Simulation summary

| compound | space group | system | method | theoretical band gap [eV] |
|---|---|---|---|---|
| (11-20)-oriented BaPd2Ga surface | R-3m | 6.6 Å slab | HSEsol+SOC | 0.00 |
| Ti6PdSb | Pm-3 | - | HISS | 0.00 |
| (10-10)-oriented Sc3FeGa3Sn2 surface | P-62m | 12.0 Å slab | HSE06 | 0.00 |
| HoCd2 | P6/mmm | - | PBEsol | 0.00 |
| (100)-oriented SrPdZnSn2 surface | P4/nmm | 6.8 Å slab | HSE06 | 0.00 |
| (010)-oriented NbPtSi surface | Pnma | 5.7 Å slab | HSE06 | 0.00 |
| (010)-oriented Zn4SSe3 surface | Cm | 9.8 Å slab | r2SCAN | 2.46 |
| Ga2ScAlO6 | R3 | - | B1WC | 5.45 |
| AlGa3Te10 | Cm | - | evGW0@r2SCAN | 1.49 |
| Al3GaGe2O10 | Pnn2 | - | LAK | 4.26 |
| Pd4Ni4Pt | I4/mmm | - | HSE06 | 0.00 |
| (11-20)-oriented CsZnAs surface | P-6m2 | 8.4 Å slab | HSE06 | 1.80 |